DFT results

Ag1 Cu1 Ga2 O4 (11-20) in P-6m2, t_film = 7.5 Å / PBEsol / surface energy: 1.1 J/m²
Pb3 S5 Sn2 (010) in C2/m, t_film = 8.8 Å / LDA / surface energy: 0.4 J/m²